DFT results

HfZr2Ag intermetallic (P4/mmm, no. 123), (1 1 0) slab, 11.1 Å thin film by HSE12s (remark: doubtful) => density of electronic states g(E) within roughly 0.2 eV on either side of the Fermi level 0.971 states/eV per atom